DFT results

According to PBEsol, hexagonal YNi$_{3}$Cu$_{2}$ (P6/mmm, No. 191) (-0.75% (0001) biaxial strain) has a density of states within about 0.2 eV of the Fermi level of 0.674 states/eV per atom, an energy relative to the unstrained cell of 1.375 meV/atom and a mean in-plane stress, positive in tension of -2.243 GPa.
At the r2SCAN level, rhombohedral BaAg$_{2}$Zn (R$\bar{3}$m, No. 166) shows a resistivity from phonons at 300 K (in the basal plane) of 17.43 μΩ cm, a resistivity from phonons at 300 K (along c) of 60.34 μΩ cm, an electron-phonon coupling constant λ of 0.497 and an electrons' mean free path at 300 K of 7.054 nm.
At the HSE06 level, CoAs2O6 (P-31m) (remark: not the ground state) shows a formation energy of -1.36 eV per atom.
At the HSE06 level, cubic ordered Mg$_{2}$Sn$_{0.5}$Ge$_{0.5}$O$_{4}$ (F$\bar{4}$3m, No. 216) shows a theoretical band gap of 4.50 eV.